{"compound": "C9H16O5Si2", "space_group": "C2/c, #15", "method": "r²SCAN+rVV10", "elastic shear modulus [GPa]": 7.4, "Young's modulus [GPa]": 18.5, "Poisson ratio (ν)": 0.25, "volumetric mass density [g cm⁻³]": 1.58, "bulk modulus B [GPa]": 12.2, "elastic anisotropy index Aᵁ": 2.1}
{"compound": "SrLaGe2", "space_group": "Pmc2_1, #26", "method": "r²SCAN", "elastic shear modulus [GPa]": 36.8, "Young's modulus [GPa]": 89.6, "Poisson ratio (ν)": 0.22, "volumetric mass density [g cm⁻³]": 5.58, "bulk modulus B [GPa]": 52.5, "elastic anisotropy index Aᵁ": 0.21}